Simulation summary

* amorphous SiO2 film surface with an areal OH density of 4.1/nm², reaction OH* + HexSH → C6H13S* + H2O (HexSH = hexanethiol), 1.45 nm² slab cell, gas phase at 10 Pa: transition-state theory on HSE06-D3(BJ)//r2SCAN+rVV10 (remark: r2SCAN+rVV10 missed its lab check on sticking probabilities; one patch of a glass that a learned potential made; the slab has a lower form) Arrhenius activation energy of the reaction from the adsorbed state (250 °C) 1.58 eV, log10 of the rate constant of the reaction from the adsorbed state in s⁻¹ (250 °C) -2.9, log10 of the reverse rate constant in s⁻¹ (250 °C) 5.2, log10 of the reaction probability per collision (250 °C) -10.7